{"formula": "4H-SiC", "sg": "P6₃mc, hexagonal", "case": "Zr_{C}, 4H structure, zirconium relaxes away from the quasi-cubic carbon site, net charge +2, ignoring scattering by free carriers, mean over all directions", "xc": "PBEsol (partly with r2SCAN force constants) + T-matrix and Boltzmann transport", "remark": "the same calculation in r2SCAN missed its lab check on dopants that give free carriers; the defect's scattering is probably a little low; from a small supercell, whose images affect the defect strongly", "number density of defects degrading the 300 K lattice thermal conductivity by 10% [cm^-3]": 1.3e+18, "number density of defects degrading the 300 K lattice thermal conductivity by 50% [cm^-3]": 2e+19}